formula  symmetry  system  functional  remark  result
Fe$_{3}$Ni$_{7}$  C2/m  -  EAM (force field)  -  bulk modulus B$_{0}$ 280 GPa
Ti2VO6  P42/mnm  neutral H interstitial, 36-atom cell  LDA  -  calculated max. energy gap near E$_{F}$ 1.202 eV; calculated ε(lowest unoccupied) − ε(highest occupied) 0.000 eV
Sc$_{14}$HfTi  Amm2  neutral Sc vacancy (site 7 of 7), 32-atom cell, μ$_{i}$ = μ$_{i}$(pure element)  PBEsol  -  ΔE$_{f}$ 2.22 eV
CaGe$_{3}$  -  (101)-oriented film, approx. thickness 13 Å, Sn instead of the outermost Ge  r2SCAN  -  work function 4.18 eV
SrAu$_{2}$ZnGa  I$\bar{4}$m2  neutral Sr self-interstitial, periodic cell with 25 atoms  PBEsol  -  electronic DOS in a window of about ±0.4 eV centered on the Fermi energy 0.390 states/eV per atom
Cs$_{2}$CuAuCl$_{6}$  I4/mmm  -  MACE-MPA-0 (machine-learned potential)  -  volume 30.5 Å³ per atom
MgZrPtPd  F$\bar{4}$3m  substitutional Zn on the Mg site, substitution level 1/8  PET-OMat-S (machine-learned potential)  -  ΔE$_{sub}$ 0.40 eV
Mg$_{2}$Pt$_{9}$Ga  P4/mmm  neutral Pt vacancy (site 2 of 4), periodic cell with 24 atoms  r2SCAN  -  electronic DOS in a window of about ±0.4 eV centered on the Fermi energy 0.656 states/eV per atom
Ru$_{3}$Rh$_{2}$CoAl$_{6}$(001) surface  Immm  thickness t = 18.8 Å  r2SCAN+rVV10  -  electronic DOS in a window of about ±0.2 eV centered on the Fermi energy 0.335 states/eV per atom
Li$_{8}$O$_{2}$Br$_{3}$Cl  Amm2  -  HSE06  -  volume 14.6 Å³ per atom
Cs2MoOCl5  I4mm  (100) surface, 10.7 Å film  r2SCAN  -  surface energy 0.12 J/m²
SrAuAs(110) surface  I4$_{1}$md  thickness t = 7.7 Å  HSE06  -  VBM depth below vacuum 4.07 eV
YRh$_{5}$SnP$_{2}$  P4/mmm  neutral P vacancy, 36-atom cell, μ$_{i}$ = μ$_{i}$(pure element)  r2SCAN  -  ΔE$_{f}$ 3.75 eV
CoGa$_{2}$Al$_{6}$(001) surface  Immm  thickness t = 12.5 Å  r2SCAN  -  work function 4.55 eV
CoPt$_{2}$Cu(11$\bar{2}$0) surface  R3m  thickness t = 5.3 Å  PET-OMat-S (machine-learned potential)  -  surface energy 2.04 J/m²
FeZn  P4/mmm  -  r2SCAN  -  electronic DOS in a window of about ±0.2 eV centered on the Fermi energy 0.378 states/eV per atom; mean Fermi velocity ⟨v$_{F}$⟩ 5.864 10⁵ m/s; near-E$_{F}$ spin polarization -36.06 %; largest local spin magnetic moment μ$_{spin}$ 2.632 μ_B
K$_{2}$Mg$_{2}$Si$_{2}$O$_{7}$(10$\bar{1}$0) surface  P$\bar{3}$1m  thickness t = 13.2 Å  PBEsol  -  surface energy 0.76 J/m²
Sr$_{2}$CaSnTe$_{4}$  P2/m  substitutional Bi on the Sn site, substitution level 1/4  MACE-MPA-0 (machine-learned potential)  -  ΔE$_{sub}$ 0.55 eV
MgScHf(100) surface  P4/nmm  thickness t = 7.9 Å  r2SCAN  -  surface energy 1.46 J/m²
HfPd$_{2}$In  -  (110)-oriented film, slab thickness of about 10 Å  r2SCAN  -  electronic DOS in a window of about ±0.2 eV centered on the Fermi energy 0.499 states/eV per atom
BaCu$_{2}$Sb$_{2}$Se$_{6}$(010) surface  P$\bar{1}$  thickness t = 6.8 Å  HISS  -  electron affinity 4.58 eV
Sr$_{2}$GeO$_{4}$  P2$_{1}$/c  substitutional In on the Ge site, substitution level 1/4  HSE06  -  lattice constant a 5.905 angstrom; b 7.343 angstrom; c 11.25 angstrom; avg. dopant–NN distance (4 neighbors) 2.036 angstrom; per-atom volume change ΔV/V$_{0}$ 3.958 %
MoCoGe  Pnma  (001) surface, 3.5 Å film  PBEsol  -  surface energy 2.16 J/m²
NiCr$_{2}$Te$_{4}$  I4$_{1}$/amd  -  PBEsol  -  lattice constant a 7.679 angstrom; c 10.88 angstrom
Ir$_{2}$Rh(001) surface  I4$_{1}$/amd  thickness t = 17.2 Å  optB88-vdW  -  work function 5.52 eV
Ga3PAs2  -  (010) film, about 10 Å thick ({10-10} on the underlying hexagonal axes), with Sb for the outermost As  PBEsol  -  electron affinity 3.91 eV
Co5Ni3  Cmmm  Pt substituting for Co (site 1 of 3), 1 in 20  PBEsol  -  electronic DOS in a window of about ±0.4 eV centered on the Fermi energy 1.109 states/eV per atom; near-E$_{F}$ spin polarization -65.09 %; M$_{tot}$ per cell 39.83 μ_B; largest local spin magnetic moment μ$_{spin}$ 1.722 μ_B
Pd$_{3}$AsSe  C2/m  -  HSEsol  -  electronic DOS in a window of about ±0.2 eV centered on the Fermi energy 0.444 states/eV per atom
SrHfIr2Al  I-4m2  neutral Ir vacancy, 25-atom cell, from the pure elements  PBEsol  -  ΔE$_{f}$ 2.60 eV
Ni8Sb  I4/mmm  (110) surface, 10.6 Å film  PBEsol  -  surface energy 2.75 J/m²
Zr$_{4}$ZnGa  I422  -  OFR2  -  electronic DOS in a window of about ±0.4 eV centered on the Fermi energy 1.006 states/eV per atom
V3B2  P4/mbm  (101) surface, 6.6 Å film  HSE06  doubtful: it includes the strain energy of another functional's geometry  surface energy 4.24 J/m²